Q: What does harmonic transition-state theory on optB88-vdW//rev-vdW-DF2 give for the reaction SiClF<sub>2</sub>(a) → SiF<sub>2</sub>(a) + Cl(a) on RhSi(011) in the MnP structure with Si termination (axes b < a < c) (remark: the same calculation in rev-vdW-DF2 missed its lab check on barriers; no saddle was found on the path)?
A: The decadic logarithm of the forward rate coefficient in s⁻¹ at 200 °C is 12.9, the decadic logarithm of the forward rate coefficient in s⁻¹ at 300 °C is 13.0, the decadic logarithm of the forward rate coefficient in s⁻¹ at 400 °C is 13.1 and the log10(k<sub>rev</sub>/s⁻¹) at 300 °C, per site at unit coverages is 8.7.

Q: What does r2SCAN+rVV10 give for wz-AlN with a cation-site Lu concentration of 33.3% (biaxially strained (+1%) (0001) film, single Al<sub>32</sub>Lu<sub>16</sub>N<sub>48</sub> SQS, coherent polarization reversal through the layered hexagonal phase)?
A: The V‡ per cation site is 22.45 Å³, the axial ratio c/a at the transition state is 1.386 and the calculated bandgap (at the transition state) is 1.77 eV.

Q: What does PBEsol + Boltzmann transport with a constant mean free path give for Au<sub>3</sub>Rb<sub>2</sub> [No. 71] (crystal structure from r²SCAN, cell edges a, b, c in order of increasing length) (remark: the same calculation in r2SCAN missed its lab check; so anisotropic that a polycrystal's value can lie far from the mean)?
A: The ordinary Hall coefficient R<sub>0</sub> at 295 K in a weak field parallel to a (negative for electron-like carriers) is -6.11 ×10⁻¹⁰ m³/C, the 295 K ordinary Hall coeff. (low field, B along b, − for electrons, + for holes) is -6.97 ×10⁻¹⁰ m³/C, the ordinary Hall coefficient R<sub>0</sub> in the low-field limit (T = 295 K, H ∥ c, negative for electrons) is 1.36 ×10⁻¹⁰ m³/C and the low-field ordinary Hall constant at 295 K, averaged over field directions (positive if hole-like) is -3.90 ×10⁻¹⁰ m³/C.

Task: estimate the LAK result for Ga<sub>2</sub>NiY [No. 63] (r2SCAN cell and atomic positions, with b > c > a).
Answer: product of bulk resistivity and electron mean free path for current along a, with constant mean free path 12.0 ×10⁻¹⁶ Ω m², ρ₀λ product along b (constant mean free path approximation) 21.3 ×10⁻¹⁶ Ω m², product of bulk resistivity and electron mean free path for current along c, with constant mean free path 25.0 ×10⁻¹⁶ Ω m² and product of bulk resistivity and electron mean free path ρ<sub>0λ</sub> (constant λ, conductivity averaged over directions) 17.6 ×10⁻¹⁶ Ω m²

Task: estimate the hybrid DFT (HSE06) result for the W-vacancy pair (WHf–VHf) in monoclinic HfO<sub>2</sub> [No. 14] (lowest-energy configuration for each charge state) (remark: the supercell may bias an open shell's anisotropy; it may have changed its form; not checked against measurements).
Answer: defect level E(-2/-3) − E<sub>v</sub>, (001) biaxial strain of -2% 4.117 eV

Q: What does RPBE//rev-vdW-DF2 give for the reaction Al(C2H5)3Cl* → Al(C2H5)2Cl* + C2H5* on Al/Sc-terminated Al3Sc(111)?
A: The forward activation barrier from the adsorbed reactant is 0.54 eV.

Task: estimate the transition-state theory on RPBE with r2SCAN+rVV10's prefactor result for a single Cu adatom at an A step (with a square microfacet) of Al(111) (remark: the same calculation in r2SCAN+rVV10 missed its lab check on barriers).
Answer: k<sub>edge</sub> per path for hopping along the step foot (T = 25 °C) 25000 s⁻¹, k<sub>edge</sub> per path for hopping along the step foot (T = 100 °C) 1.1e+06 s⁻¹, k<sub>edge</sub> per path for hopping along the step foot (T = 250 °C) 8.9e+07 s⁻¹ and k<sub>edge</sub> per path for hopping along the step foot (T = 400 °C) 1e+09 s⁻¹

Task: estimate the r2SCAN+rVV10 result for the reaction SiH3Cl(g) → SiH2Cl* + H* (dissociative adsorption; SiH2Cl goes to the Ge atom and H to the Si atom) at neighbouring atoms of two dimers in one row (bare Si and bare Ge) on clean Si(001)-2×1 (2.36 nm² cell) (remark: a state with two lone dangling bonds may have a lower, spin-polarized form).
Answer: change in the product's energy relative to the separated reactants on including ZPE 0.04 eV

Task: estimate the rev-vdW-DF2 result for H<sub>2</sub>S adsorbate on the W-terminated face of bare WC(0001) (molecular adsorption, coverage 1.14 nm⁻²) (remark: at best metastable, as a reacted form is lower in r2SCAN+rVV10).
Answer: closest bonding distance of adsorbate S to surface W 2.46 Å

Q: What does ωB97M-V//ωB97X-D3(BJ) give for the gas-phase dissociative ionization e⁻ + SnCl3(NSi2H6) → SnCl2(NSi2H6)⁺ + Cl + 2 e⁻ (remark: not checked against measurements)?
A: The 0 K thermochemical threshold energy is 11.55 eV.

Q: What does PBE0-D3(BJ)//ωB97X-D3(BJ) give for the gas-phase dissociative electron attachment e⁻ + Mo(tBu)Cl5 → MoCl5 + tBu⁻ (remark: not checked against measurements; the neutral has a lower form)?
A: The 0 K thermochemical threshold energy is 0.32 eV.

Task: estimate the rev-vdW-DF2 result for Al(CH<sub>3</sub>)Cl adsorbed on the Al/Rh-terminated RhAl(110) surface.
Answer: net adsorbate charge (Bader partitioning of the electron density) 0.42 e, Δφ on adsorption at 1.01 nm² per adsorbate 0.05 eV and maximum harmonic vibrational wavenumber of the adsorbate 3008 1/cm

Task: estimate the PBEsol on HSE06 geometries result for a Mn substitutional on Ga (MnGa) in GaInO<sub>4</sub>Zn [No. 10] (Ga and Zn ordered in rows, charge +1, spin 3/2, about Cs symmetry, nucleus: Mn with 5 O at 1.78 to 2.02 Å, part of the defect and with the most spin) (remark: not checked against measurements).
Answer: ⁵⁵Mn quadrupole coupling constant C<sub>Q</sub> 37.7 MHz

Q: What does PBE0-D3(BJ)//ωB97X-D3(BJ) give for the gas-phase dissociative electron attachment e⁻ + GeMe3(CH2tBu) → GeMe2(CH2tBu)⁻ + CH3 (remark: not checked against measurements)?
A: The 0 K thermochemical threshold energy is 2.07 eV.

Q: What does ωB97X-D3(BJ) give for the reactant-complex minimum on the gas-phase potential energy surface for HfCl<sub>4</sub> + cyclo[OSiH<sub>2</sub>OSiH<sub>2</sub>OSiH<sub>2</sub>] → Hf(OSiH<sub>2</sub>OSiH<sub>2</sub>OSiH<sub>2</sub>Cl)Cl<sub>3</sub> (singlet; second reactant: a molecular model of a siloxane ring of three Si; surface modeled: silica)?
A: The Si-Cl internuclear distance for the bond formed in going from reactants to products is 3.13 Å and the Mayer bond order (MBO) of the Si–Cl bond created during the reaction is 0.09.

Q: What does a mean-field microkinetic model on RPBE//rev-vdW-DF2 (worse than guessing on published processes) give for thermal ALD of Ru on Ru(10-15) from Ru(C2H5)Cp(CO)2, then H2 (doses: 10 Pa for 2 s then 100 Pa for 10 s, with 5 s purges) (remark: this model missed its lab check; every site acts as a step edge in the model; the precursor already loosens a ligand as it lands; the model has no sink for the precursor's carbon, so any that stays limits growth; no growth of Ru; that may be false, as this functional puts deposition too far uphill; not yet steady)?
A: The net per-cycle Ru growth at 100 °C is 0.0070 atoms/nm².

Task: estimate the HISS result for a N interstitial (N<sub>i</sub>) in beta-Ga<sub>2</sub>O<sub>3</sub> [No. 12] (total magnetization (μB): 0 for q = +3, 1 for q = +2, metastable minimum for q = +3) (remark: the same atoms are lower as another defect; this method missed its lab check).
Answer: charge-state transition level (3+/2+) referenced to the VBM 1.69 eV and charge-state transition level (3+/2+) under the CBM 3.70 eV

Task: estimate the RPBE//r2SCAN+rVV10 result for the etch step *MoI + *I → MoI2(g) (the Mo is an adatom, and takes I from the terrace) on (110) surface of molybdenum carrying 0.9 I per nm² on the terrace (surface unit cell of 1.12 nm²) (remark: not checked against measurements; the open-shell product is less sure).
Answer: energy of reaction with the products at infinite separation 5.21 eV and energy to desorb the gaseous product 5.11 eV

Q: What does ωB97M-V/SMD//B3LYP-D4 give for the aqueous cleavage of the Si-N bond of SiCl(OH)2-NHSiH3 (a cluster model of nitride with leftover Cl) by acid hydrolysis with H3O⁺ (3 further explicit waters, etchant at 1 mol/L, associative path) (remark: this method missed its lab check)?
A: The ΔE<sub>el</sub>(separated reactants → product complex) is -102.0 kJ/mol.

Q: What does harmonic transition-state theory on RPBE//rev-vdW-DF2 give for CH<sub>3</sub>CH<sub>2</sub>CH<sub>3</sub>(ads) → CH<sub>3</sub>CH<sub>2</sub>CH<sub>2</sub>(ads) + H(ads) on hexagonal MoSi<sub>2</sub>(10-11) (Si termination)?
A: The log10(k<sub>rev</sub>/s⁻¹) at 300 °C, per site at unit coverages is -1.9 and the log10 γ at 300 °C, γ = reaction probability per gas-surface collision is -19.5.

Q: What does transition-state theory on optB88-vdW//r2SCAN+rVV10 give for H2 adsorbed on a full inhibitor layer of HCOOH (bound by HCOOH + OH* → CHO2* + H2O; 4.1 per nm²) on a-SiO<sub>2</sub> with an OH site density of 4.1 sites/nm² (1.45 nm² surface unit cell) (remark: r2SCAN+rVV10 missed its lab check on layers' densities and losses; one patch of a glass that a learned potential made; the slab has a lower form)?
A: The Arrhenius parameter E<sub>a</sub> of molecular desorption at 250 °C is 0.04 eV, the log10 of the rate coefficient for molecular desorption in s⁻¹ at 150 °C is 12.2, the log10 of the rate coefficient for molecular desorption in s⁻¹ at 250 °C is 12.3, the log10 of the rate coefficient for molecular desorption in s⁻¹ at 350 °C is 12.4 and the log10 of the rate coefficient for molecular desorption in s⁻¹ at 450 °C is 12.4.

Q: What does r2SCAN+rVV10 give for perovskite SrTiO3 with 2 Hf for Ti in 8 formula units (one quasi-random cell, stress-free, space group Cc) (remark: not checked against measurements; functionals give different space groups)?
A: The effective coordination number of Hf is 6, the maximum Hf displacement from the ideal position is 0.02 Å, the mean titanium–ligand distance is 1.950 Å, the shortest Ti bond length is 1.847 Å, the effective coordination number of Ti is 5.7 and the maximum Ti displacement from the ideal position is 0.14 Å.

Q: What does ωB97X-D3(BJ) give for the gas-phase reaction NH3 + Si(OCH3)(OSiH3)3 → CH3OH + Si(NH2)(OSiH3)3 (second reactant: a molecular model of a methoxy group; surface modeled: silica)?
A: The length of the new hydrogen–oxygen bond in the first reaction product is 0.96 Å, the MBO of the newly formed H–O bond in product 1 is 0.98, the length of the newly formed Si–N bond in the second product is 1.70 Å, the Mayer bond order (MBO) of the newly formed Si–N bond in the second product is 1.31 and the Hirshfeld atomic charge of silicon at the reaction centre in the second product is 0.58 e.

Task: estimate the ωB97M-V//ωB97X-D3(BJ) result for the gas-phase dissociation CF3CHFCHF2⁻ (much stretched) → CF3CHFCHF⁻ (rearranged) + F (parent molecule: 1,1,1,2,3,3-hexafluoropropane) (remark: not checked against measurements).
Answer: dissociation energy D_0 2.36 eV